Co at the Σ9 (114)[1-10] symmetric tilt grain boundary in bcc W, areal solute density 1.17 atoms/nm² / DFT-PBEsol (remark: the same calculation in r2SCAN missed its lab check) / segregation energy from its most stable site in bulk W (negative if bound) (most stable site): -1.68 eV